Simulation summary

H-terminated Si(100)-(2×1) (one H per dimer atom), C atom (in a molecule with no bond to the surface; bonded to 3 H and N; one of 10 alike) of intact adsorbed Ta(NMe2)5, 0.85 nm⁻² coverage
functional: r²SCAN+rVV10
shortest C–H bond length: 1.09 Å
maximum C–H bond length: 1.10 Å
r(C-N): 1.45 Å
height h above the top non-H atom of the adsorbate-free slab: 4.2 Å

uncovered (111) face of palladium, C atom (in C6H18N3Si; bonded to 3 H and N; 4.7 Å above the adsorbate-free surface's top heavy atom; one of 5 alike) of reacted SiH(NMe2)3 (split into C6H18N3Si (on Pd) and H (on Pd)), 0.95 nm⁻² coverage
functional: r²SCAN+rVV10
remark: other products may be lower
shortest C–H bond length: 1.09 Å
maximum C–H bond length: 1.10 Å
r(C-N): 1.45 Å

uncovered (111) face of platinum, C atom (in C2H6N; bonded to 3 H and N; one of 2 alike) of the adsorbed product of the step SiMe3* → SiMe2* + Me* (earlier: SiMe3(NMe2) dissociates at its bond to NMe2), 0.94 nm⁻² coverage
functional: r²SCAN+rVV10
remark: the program warned about the relaxation's electronic state; the product may have lower forms
shortest C–H bond length: 1.09 Å
maximum C–H bond length: 1.10 Å
r(C-N): 1.47 Å
height h above the top non-H atom of the adsorbate-free slab: 2.7 Å

hydroxylated α-Al2O3 (0001) facet with bridge-bonded OH at a surface concentration of 15.3/nm², C atom (in C4H13AlNO; bonded to 2 H, N and C) of the adsorbed product of the step O-AlH2(NEtMe2)* + H2O → O-AlH(OH)(NEtMe2)* + H2 (earlier: AlH3(NEtMe2) binds at O-H and loses H as H2), 0.73 nm⁻² coverage
functional: r²SCAN+rVV10
remark: the product may have lower forms
shortest C–H bond length: 1.09 Å
maximum C–H bond length: 1.10 Å
r(C-N): 1.49 Å
r(C-C): 1.52 Å
height h above the top non-H atom of the adsorbate-free slab: 2.9 Å

pristine monoclinic ZrO2(-111), C atom (bonded to 3 H and C; one of 2 alike) of intact adsorbed ZnEt2, 0.75 nm⁻² coverage
functional: r²SCAN+rVV10
shortest C–H bond length: 1.09 Å
maximum C–H bond length: 1.10 Å
r(C-C): 1.53 Å
height h above the top non-H atom of the adsorbate-free slab: 1.8 Å

bare θ-TaN(0001), ending in Ta, C atom (in C2H5; bonded to 2 H and C, and to 3 Ta of the surface) of reacted EtSH (split into C2H5 (on Ta), S (on Ta) and H (on Ta)), 1.12 nm⁻² coverage
functional: r²SCAN+rVV10
remark: the surface is metastable, as it has a lower form; other products may be lower
shortest C–H bond length: 1.13 Å
maximum C–H bond length: 1.16 Å
r(C-C): 1.53 Å
distance from C to the nearest surface Ta atom: 2.33 Å
maximum C–Ta bond distance to the substrate: 2.42 Å
height h above the top non-H atom of the adsorbate-free slab: 1.7 Å

clean GaAs(110), C atom (bonded to 3 H and C; 2.9 Å above the adsorbate-free surface's top heavy atom; one of 2 alike) of intact adsorbed AlEt3, 0.74 nm⁻² coverage
functional: r²SCAN+rVV10
remark: partly dissociated, with a bond stretched by over 18%
shortest C–H bond length: 1.09 Å
maximum C–H bond length: 1.10 Å
r(C-C): 1.53 Å

β-Si3N4(0001) with 6.0 NH2 and 6.0 NH per nm², C atom (in a molecule with no bond to the surface; bonded to 3 H and N; one of 10 alike) of intact adsorbed Ta(NMe2)5, coverage 0.67 per nm²
functional: r²SCAN+rVV10
shortest C–H bond length: 1.09 Å
maximum C–H bond length: 1.10 Å
r(C-N): 1.45 Å
height h above the top non-H atom of the adsorbate-free slab: 7.5 Å

α-cristobalite SiO2(101) surface with 4.9 single silanol groups per nm², C atom (in C9H17N2O3Zr; bonded to 3 H and N; one of 4 alike) of the adsorbed product of the step O-Zr(C5H5)(NMe2)2* + O3 → O-Zr(NMe2)2(C5H5O3)* (earlier: ZrCp(NMe2)3 binds at O-H and loses NMe2 as HNMe2), 0.61 nm⁻² coverage
functional: r²SCAN+rVV10
remark: the product may have lower forms
shortest C–H bond length: 1.09 Å
maximum C–H bond length: 1.10 Å
r(C-N): 1.46 Å
height h above the top non-H atom of the adsorbate-free slab: 2.4 Å

uncovered (110) face of molybdenum, C atom (bonded to 3 H and C; one of 3 alike) of intact adsorbed tBuOH, 0.89 nm⁻² coverage
functional: r²SCAN+rVV10
shortest C–H bond length: 1.09 Å
maximum C–H bond length: 1.10 Å
r(C-C): 1.51 Å
height h above the top non-H atom of the adsorbate-free slab: 3.0 Å

amorphous Si2N2O surface bearing 1.7 NH2, 3.4 OH and 3.4 NH nm⁻², C atom (bonded to 2 H and 2 C; one of 2 alike) of intact adsorbed butanal, 0.85 nm⁻² coverage
functional: r²SCAN+rVV10
remark: one small patch, and a learned potential made the glass; the surface is metastable, as it has a lower form
shortest C–H bond length: 1.09 Å
maximum C–H bond length: 1.10 Å
r(C-C): 1.52 Å
height h above the top non-H atom of the adsorbate-free slab: 1.8 Å

bare W(110), C atom (in C2H5N; bonded to 2 H and N, and to 2 W of the surface) of the adsorbed product of the step NMe2* → MeN=CH2* + H* (earlier: NMe2 is adsorbed alone), coverage 0.88 per nm²
functional: r²SCAN+rVV10
remark: the product may have lower forms
shortest C–H bond length: 1.10 Å
maximum C–H bond length: 1.16 Å
r(C-N): 1.46 Å
distance from C to the nearest surface W atom: 2.25 Å
maximum C–W bond distance to the substrate: 2.47 Å
height h above the top non-H atom of the adsorbate-free slab: 1.7 Å

bare Rh(111), C atom (in C5H7O2; bonded to 3 H and C; one of 2 alike) of the adsorbed product of the step Cu(acac)2 → Cu(acac)* + acac*, coverage 1.01 per nm²
functional: r²SCAN+rVV10
remark: the product may have lower forms
shortest C–H bond length: 1.09 Å
maximum C–H bond length: 1.10 Å
r(C-C): 1.51 Å
height h above the top non-H atom of the adsorbate-free slab: 3.1 Å